compound  symmetry  theory  complexity factor of the holes by G0W0  hole mass by G0W0, in the lightest direction [mₑ]  hole mass by G0W0, in the heaviest direction [mₑ]  assured complexity factor of the holes by G0W0  assured density-of-states mass of the holes by G0W0 [mₑ]
SrIn2P2  P63/mmc  G0W0@r2SCAN  1.9  0.09  0.63  1.9  0.31
rhombohedral Al1 La3 O6  R$\bar{3}$  G0W0@r2SCAN  3.7  4.51  7.64  3.7  12.13